First-principles data

- TiPd₂Au₆ (C2/m): r²SCAN EFG tensor eigenvalue Vzz for Ti 1.28 ×10²¹ V/m², asymmetry parameter of the electric field gradient at Ti 0.58, modulus of the titanium nuclear quadrupole coupling e²Qq/h 7.62 MHz, highest Ti NQR frequency 1.57 MHz, EFG tensor eigenvalue Vzz for Pd -4.50 ×10²¹ V/m², asymmetry parameter of the electric field gradient at Pd 0.02
- YNb3(PO4)6 (R3): r²SCAN EFG tensor eigenvalue Vzz for Y 3.16 ×10²¹ V/m², asymmetry parameter of the electric field gradient at Y 0.00
- Y3C2 (R-3c): r²SCAN EFG tensor eigenvalue Vzz for Y 14.6 ×10²¹ V/m², asymmetry parameter of the electric field gradient at Y 0.59, EFG tensor eigenvalue Vzz for C 0.16 ×10²¹ V/m², asymmetry parameter of the electric field gradient at C 0.00
- C8H16N2O6Zn (P21/c): r²SCAN+rVV10 EFG tensor eigenvalue Vzz for N -8.67 ×10²¹ V/m², asymmetry parameter of the electric field gradient at N 0.12, modulus of the nitrogen nuclear quadrupole coupling e²Qq/h 4.28 MHz, highest N NQR frequency 3.35 MHz, EFG tensor eigenvalue Vzz for Zn -4.99 ×10²¹ V/m², asymmetry parameter of the electric field gradient at Zn 0.78
- La₃CuGaSe₇ (P6₃): r²SCAN+rVV10 EFG tensor eigenvalue Vzz for La 6.80 ×10²¹ V/m², asymmetry parameter of the electric field gradient at La 0.85, modulus of the lanthanum nuclear quadrupole coupling e²Qq/h 33.9 MHz, highest La NQR frequency 6.69 MHz, EFG tensor eigenvalue Vzz for Cu 3.95 ×10²¹ V/m², asymmetry parameter of the electric field gradient at Cu 0.00
- Mg₄CuIn (C2/c): r²SCAN EFG tensor eigenvalue Vzz for Cu -3.00 ×10²¹ V/m², asymmetry parameter of the electric field gradient at Cu 0.87, modulus of the copper nuclear quadrupole coupling e²Qq/h 16.0 MHz, highest Cu NQR frequency 8.93 MHz, EFG tensor eigenvalue Vzz for In 3.86 ×10²¹ V/m², asymmetry parameter of the electric field gradient at In 0.40
- IrSbSe₄ (C2/m): r²SCAN+rVV10 EFG tensor eigenvalue Vzz for Sb -10.3 ×10²¹ V/m², asymmetry parameter of the electric field gradient at Sb 0.55, modulus of the antimony nuclear quadrupole coupling e²Qq/h 136 MHz, highest Sb NQR frequency 38.7 MHz
- Hf₅NbZn₄ (P4/mmm): r²SCAN EFG tensor eigenvalue Vzz for Nb 7.99 ×10²¹ V/m², asymmetry parameter of the electric field gradient at Nb 0.00, modulus of the niobium nuclear quadrupole coupling e²Qq/h 61.8 MHz, highest Nb NQR frequency 10.3 MHz
- TlMo₂O₂Cl₇ (Pmmn): r²SCAN+U+rVV10 EFG tensor eigenvalue Vzz for Tl 1.76 ×10²¹ V/m², asymmetry parameter of the electric field gradient at Tl 0.09, EFG tensor eigenvalue Vzz for Mo 4.11 ×10²¹ V/m², asymmetry parameter of the electric field gradient at Mo 0.47, modulus of the molybdenum nuclear quadrupole coupling e²Qq/h 2.19 MHz, highest Mo NQR frequency 0.630 MHz
- Tl₂Pb₂US₆ (C2/m): r²SCAN+rVV10 EFG tensor eigenvalue Vzz for Tl -5.09 ×10²¹ V/m², asymmetry parameter of the electric field gradient at Tl 0.44, EFG tensor eigenvalue Vzz for Pb 2.89 ×10²¹ V/m², asymmetry parameter of the electric field gradient at Pb 0.58, EFG tensor eigenvalue Vzz for U 6.97 ×10²¹ V/m², asymmetry parameter of the electric field gradient at U 0.41
- K₂CaP₂O₇ (P2₁/c): r²SCAN EFG tensor eigenvalue Vzz for Ca 0.49 ×10²¹ V/m², asymmetry parameter of the electric field gradient at Ca 0.97, modulus of the calcium nuclear quadrupole coupling e²Qq/h 0.481 MHz, highest Ca NQR frequency 0.093 MHz
- NaYP₄O₁₂ (P2₁/c): r²SCAN EFG tensor eigenvalue Vzz for Na 0.74 ×10²¹ V/m², asymmetry parameter of the electric field gradient at Na 0.82, modulus of the sodium nuclear quadrupole coupling e²Qq/h 1.87 MHz, highest Na NQR frequency 1.04 MHz, EFG tensor eigenvalue Vzz for Y 5.47 ×10²¹ V/m², asymmetry parameter of the electric field gradient at Y 0.62